1. bare Rh(111), surface Rh atom (bonded to 9 Rh, and to N of the adsorbate; 0.1 Å above the adsorbate-free surface's top heavy atom) beside intact adsorbed HNEt2, coverage 1.01 per nm²: r2SCAN ΔSCF on r2SCAN+rVV10 geometries (remark: its lab check passed, but had no case like this) Rh 3d5/2 binding energy (referenced to the Fermi level, calibrated to one measured line) 307.15 eV, Rh 3d5/2 binding energy shift relative to the substrate peak -0.07 eV, initial-state contribution to the Rh 3d5/2 core-level shift relative to the substrate peak -0.23 eV, Rh 3d5/2 final-state shift vs. the substrate line 0.16 eV